Within r²SCAN, Ca2BiInO6 in R-3 is found to have an rms displacement of Ca along c at 298 K of 0.127 Å, an rms displacement of Ca perpendicular to c at 298 K of 0.086 Å, an rms displacement of Bi along c at 298 K of 0.067 Å, an rms displacement of Bi perpendicular to c at 298 K of 0.059 Å, an rms displacement of In along c at 298 K of 0.072 Å and an rms displacement of In perpendicular to c at 298 K of 0.063 Å.
Sr(OH)2·H2O in #26 was studied in r2SCAN+rVV10, where its u_rms(H) along a at 298 K equals 0.183 Å, its √⟨u_b²⟩ of H at 298 K equals 0.166 Å and its rms displacement of H along c at 298 K equals 0.177 Å.
Within r²SCAN, Ru3Ba4O10 in #64 is found to have a u_rms(O) along a at 298 K of 0.096 Å, a √⟨u_b²⟩ of O at 298 K of 0.094 Å and an rms displacement of O along c at 298 K of 0.100 Å.
Within r2SCAN+U, MgScMoO4 in Imma is found to have a u_rms(Mg) along a at 298 K of 0.073 Å, a √⟨u_b²⟩ of Mg at 298 K of 0.072 Å, an rms displacement of Mg along c at 298 K of 0.072 Å, a u_rms(Sc) along a at 298 K of 0.061 Å, a √⟨u_b²⟩ of Sc at 298 K of 0.071 Å and an rms displacement of Sc along c at 298 K of 0.067 Å.
AgPO3 in #14 was studied in r²SCAN, where its u_rms(Ag) along a at 298 K equals 0.143 Å, its √⟨u_b²⟩ of Ag at 298 K equals 0.132 Å, its rms displacement of Ag along c at 298 K equals 0.172 Å, its u_rms(P) along a at 298 K equals 0.100 Å, its √⟨u_b²⟩ of P at 298 K equals 0.106 Å and its rms displacement of P along c at 298 K equals 0.107 Å.
V2SnBaO8 in #147 was studied in r²SCAN, where its rms displacement of Ba along c at 298 K equals 0.091 Å, its rms displacement of Ba perpendicular to c at 298 K equals 0.165 Å, its rms displacement of Sn along c at 298 K equals 0.092 Å, its rms displacement of Sn perpendicular to c at 298 K equals 0.086 Å, its rms displacement of V along c at 298 K equals 0.089 Å and its rms displacement of V perpendicular to c at 298 K equals 0.092 Å.
Within r2SCAN+rVV10, Cd2TeS in #115 is found to have an rms displacement of Cd along c at 298 K of 0.149 Å, an rms displacement of Cd perpendicular to c at 298 K of 0.147 Å, an rms displacement of Te along c at 298 K of 0.126 Å, an rms displacement of Te perpendicular to c at 298 K of 0.132 Å, an rms displacement of S along c at 298 K of 0.133 Å and an rms displacement of S perpendicular to c at 298 K of 0.123 Å.
Within r2SCAN+rVV10, AgXe2F10P in #140 is found to have an rms displacement of Ag along c at 298 K of 0.111 Å, an rms displacement of Ag perpendicular to c at 298 K of 0.168 Å, an rms displacement of P along c at 298 K of 0.133 Å, an rms displacement of P perpendicular to c at 298 K of 0.125 Å, an rms displacement of Xe along c at 298 K of 0.143 Å and an rms displacement of Xe perpendicular to c at 298 K of 0.132 Å.